Simulation summary

According to RS-DDH, a neutral vacancy on the Li sublattice (site 3 of 5) in Li<sub>8</sub>TeSe<sub>3</sub>O<sub>16</sub> (P2, #3) (28-atom host supercell) has a total spin moment per cell of 1 μB.

At the EV93 level, a Si dopant on a Ru site in RuB<sub>2</sub> (ruthenium diboride) (Pmmn, #59) (6.25% Si-doped) shows an electronic DOS in a window of about ±0.4 eV centered on the Fermi energy of 0.261 states/eV per atom.

At the r²SCAN level, Cs<sub>2</sub>KLi<sub>3</sub>Se<sub>3</sub>O<sub>12</sub> (Imm2, #44) shows a formation energy of -1.5 eV per atom.

At the r²SCAN level, a neutral Te vacancy in Ir2AuTe4 (Fd-3m) (56 atoms per supercell) shows an electronic DOS in a window of about ±0.4 eV centered on the Fermi energy of 0.357 states/eV per atom.

According to HSEsol+SOC, a (110)-oriented TiV<sub>2</sub>Mo surface (F-43m, #216) (6.5 Å slab) has a work function of 4.9 eV.

According to HSE, Chevrel phase PuMo6Se8 (R-3) has a largest local magnetic moment (spin contribution) of 4.920 μB.

At the r²SCAN+SOC level, W<sub>3</sub>P (I-42m, #121) shows an electronic DOS in a window of about ±0.4 eV centered on the Fermi energy of 0.576 states/eV per atom.

At the GGA-PBEsol level, a Se dopant on a S site in Ag<sub>2</sub>HgSnS<sub>2</sub>Te<sub>2</sub> (C2, #5) (1/8 substitution) shows a computed energy of the lowest unoccupied state relative to the highest occupied state of 0.049 eV.

According to vdW-DF3-opt1, an Au dopant on a Zn site (site 3 of 3) in Sr<sub>4</sub>PdZn<sub>3</sub> (Pmm2, #25) (1/12 substitution) (remark: doubtful: it includes the strain energy of another functional's geometry) has a substitution energy E<sub>sub</sub> of -1.2 eV.

At the rev-vdW-DF2 level, Y4PtGa3 (P1) shows an electronic DOS in a window of about ±0.4 eV centered on the Fermi energy of 0.807 states/eV per atom.

At the GGA-PBEsol level, NaCa<sub>3</sub>Bi<sub>2</sub>H (Immm, #71) shows a min. optical phonon freq. at Γ (imag. as negative) of -93.32 cm⁻¹.

At the r²SCAN level, a neutral Sc antisite on the Pd site (site 3 of 5) in ScVPd<sub>14</sub> (P4/mmm, #123) (32-atom host supercell) shows an electronic DOS in a window of about ±0.4 eV centered on the Fermi energy of 0.925 states/eV per atom, a spin polarization P close to the Fermi level of 15.76 %, a total spin moment per cell of 3.459 μB and a largest local magnetic moment (spin contribution) of 1.768 μB.